First-principles data

r2SCAN+rVV10 predicts that the strontium titanate (110) (distorted by relaxation)/monolayer tungsten disulfide interface (remark: this method missed its lab check) has a high-frequency relative permittivity ε∞ of the film's bulk crystal along the interface normal of 5.65.